First-principles data

- ferrocolumbite (ferrous niobate): HSE computed direct gap E_g^dir 2.00 eV, computed electronic band gap E_g with SOC included 1.99 eV; vs experimental value: optical gap 2.08 eV (columbite, Fe2+ to Nb5+ charge-transfer transition), band gap 2.08 eV (columbite, Fe2+ to Nb5+ charge transfer)
- bcc elemental iron: r²SCAN max. atomic moment 2.81 μ_B, saturation magnetisation μ_0M_s 2.63 T, absolute spin polarisation at the Fermi level 65 %, energy advantage of parallel spin alignment over the best alternative arrangement 357 meV per magnetic atom; vs experimental value: ordered moment 2.2 μB (for Fe, polarized neutron diffraction), saturation magnetisation 2.2 T (bcc)
- La2Ce2O7 (Fd-3m): r²SCAN+rVV10 net magnetic moment μ 0.0 μ_B/atom
- pseudowollastonite-type strontium metasilicate: PBE0 computed direct gap E_g^dir 7.23 eV, volumetric mass density 3.64 g/cm3, formation energy with respect to competing phases -67 meV/atom; vs experimental value: density 3.65 g/cm³ (monoclinic)
- Pb1 S6 Ta3 (#193): r²SCAN+rVV10 formation enthalpy -1.2 eV atom⁻¹
- Cu2 Li3 Pd4 (#164): r²SCAN volume 13 A^3/atom
- Nb1 P2 Sc3 (010) (#26): r²SCAN vacuum work function 3.3 eV
- ordered In₀.₇₅Al₀.₂₅Sb (#215): r²SCAN+rVV10 bulk modulus B 49 GPa
- Be17 Ca12 O29 (#216): DD-RSH-CAM computed excess of the smallest direct bandgap over the fundamental bandgap at the DD-RSH-CAM level 0.00 eV
- Al5 As3 S3 (#25): HSEsol net magnetic moment μ 0.0 μ_B/atom
- orthorhombic dysprosium orthoaluminate: PBE0 ε_s 16; vs experimental value: static permittivity 18 (perovskite, ceramic, at microwave frequency)
- Sc5AsSe5 (C2/m): GGA-PBEsol minimum eigenvalue of the electron-phonon resistivity tensor ρ_e-ph at 300 K 23.09 uOhm cm, ratio of the largest to the smallest principal resistivity 1.40, ρ_ph(77 K) from Ziman's resistivity formula 3.20 uOhm cm, temperature coefficient of resistivity (TCR) due to electron-phonon scattering at 300 K 0.377 % per K, τ_Drude(300 K) 14.6 fs, unscreened plasma energy ħω_p calculated with the PBEsol functional 3.59 eV